Calculated properties

1. B2Cl3I3 (Pm): PET-OMat-S+D3(BJ) (machine-learned potential) (remark: without LO-TO splitting) highest Γ-point phonon frequency 909 cm-1